First-principles data

With DFT-LDA, we obtain for Ir1 S2 Tl1 (#194) an incompressibility of 82 GPa.
With HSE06 hybrid DFT, we obtain for Ga2 Mg1 S2 Se2 (#5) (on the lattice of MgAl2Se2S2) an electron band mass of 0.20 m_e.